Computed values

r2SCAN+rVV10 with HSE06 band edges run on Cd2Mg2Se3Te [C2], Al_Mg center, under the most favorable growth conditions for the defect finished: midgap formation energy = -0.37 eV
r2SCAN meta-GGA run on Cu2STe2Zr(100) surface [C2/m], outermost layer Cu, subsurface TeS finished: tensile surface stress τ averaged over in-plane directions = -0.4 N/m